DFT results

melt-quenched amorphous SnO₂–WO₃–MgO (71 mol% SnO₂, 16 mol% WO₃, 13 mol% MgO) was studied in r2SCAN+rVV10 (remark: a learned potential made the glass), where its harmonic heat capacity (100 K) equals 0.157 J/(g K), its harmonic heat capacity (150 K) equals 0.235 J/(g K), its harmonic heat capacity (200 K) equals 0.296 J/(g K), its harmonic heat capacity (250 K) equals 0.342 J/(g K), its harmonic heat capacity (300 K) equals 0.377 J/(g K) and its harmonic heat capacity (400 K) equals 0.422 J/(g K).

Within r2SCAN meta-GGA, a-Cu₃₀Zr₇₀ (remark: a learned potential made the glass) is found to have a harmonic heat capacity (100 K) of 0.218 J/(g K), a harmonic heat capacity (150 K) of 0.258 J/(g K), a harmonic heat capacity (200 K) of 0.275 J/(g K), a harmonic heat capacity (250 K) of 0.284 J/(g K), a harmonic heat capacity (300 K) of 0.289 J/(g K) and a harmonic heat capacity (400 K) of 0.294 J/(g K).

melt-quenched amorphous Se₇₇In₁₅Te₈ was studied in r2SCAN+rVV10 (remark: a learned potential made the glass), where its harmonic heat capacity (500 K) equals 0.279 J/(g K) and its harmonic heat capacity (600 K) equals 0.280 J/(g K).

Within r2SCAN+rVV10, melt-quenched amorphous C₆₄H₁₄Si₂₂ (2.324 g/cc) (remark: a learned potential made the glass) is found to have a harmonic heat capacity (100 K) of 0.193 J/(g K), a harmonic heat capacity (150 K) of 0.359 J/(g K), a harmonic heat capacity (200 K) of 0.520 J/(g K), a harmonic heat capacity (250 K) of 0.667 J/(g K), a harmonic heat capacity (300 K) of 0.799 J/(g K) and a harmonic heat capacity (400 K) of 1.02 J/(g K).

Within r2SCAN+rVV10, melt-quenched amorphous ZnO–SnO₂–Ga₂O₃ (65.6 mol% ZnO, 31.8 mol% SnO₂, 2.6 mol% Ga₂O₃) (remark: a learned potential made the glass) is found to have a harmonic heat capacity (100 K) of 0.199 J/(g K), a harmonic heat capacity (150 K) of 0.288 J/(g K), a harmonic heat capacity (200 K) of 0.356 J/(g K), a harmonic heat capacity (250 K) of 0.405 J/(g K), a harmonic heat capacity (300 K) of 0.441 J/(g K) and a harmonic heat capacity (400 K) of 0.485 J/(g K).

amorphous Hf55Si45 oxide was studied in r2SCAN+rVV10 (remark: a learned potential made the glass), where its harmonic heat capacity (500 K) equals 0.441 J/(g K) and its harmonic heat capacity (600 K) equals 0.462 J/(g K).

amorphous Si77Mg23 oxynitride with 32% N was studied in r2SCAN+rVV10 (remark: a learned potential made the glass), where its harmonic heat capacity (500 K) equals 0.988 J/(g K) and its harmonic heat capacity (600 K) equals 1.05 J/(g K).

melt-quenched amorphous Si₀.₅₄Al₀.₄₆O₀.₈₇N₀.₆ was studied in r2SCAN+rVV10 (remark: a learned potential made the glass), where its harmonic heat capacity (100 K) equals 0.208 J/(g K), its harmonic heat capacity (150 K) equals 0.369 J/(g K), its harmonic heat capacity (200 K) equals 0.514 J/(g K), its harmonic heat capacity (250 K) equals 0.637 J/(g K), its harmonic heat capacity (300 K) equals 0.738 J/(g K) and its harmonic heat capacity (400 K) equals 0.887 J/(g K).

a-Fe₆₃Pt₁₅Si₁₂B₁₀ was studied in r2SCAN meta-GGA (remark: a learned potential made the glass), where its harmonic heat capacity (100 K) equals 0.184 J/(g K), its harmonic heat capacity (150 K) equals 0.249 J/(g K), its harmonic heat capacity (200 K) equals 0.286 J/(g K), its harmonic heat capacity (250 K) equals 0.308 J/(g K), its harmonic heat capacity (300 K) equals 0.322 J/(g K) and its harmonic heat capacity (400 K) equals 0.338 J/(g K).

Within r2SCAN+rVV10, melt-quenched amorphous B₇₈H₂₂ (1.967 g/cc) (remark: a learned potential made the glass; the alloy has partly unmixed) is found to have a harmonic heat capacity (100 K) of 0.171 J/(g K), a harmonic heat capacity (150 K) of 0.404 J/(g K), a harmonic heat capacity (200 K) of 0.686 J/(g K), a harmonic heat capacity (250 K) of 0.971 J/(g K), a harmonic heat capacity (300 K) of 1.23 J/(g K) and a harmonic heat capacity (400 K) of 1.64 J/(g K).

Within r2SCAN+rVV10, melt-quenched amorphous Se₆₂S₃₀Ga₈ (remark: a learned potential made the glass) is found to have a harmonic heat capacity (500 K) of 0.378 J/(g K) and a harmonic heat capacity (600 K) of 0.381 J/(g K).

Within r2SCAN+rVV10, melt-quenched amorphous N₅₅Si₄₅ (3.016 g/cc) (remark: a learned potential made the glass) is found to have a harmonic heat capacity (500 K) of 0.957 J/(g K) and a harmonic heat capacity (600 K) of 1.03 J/(g K).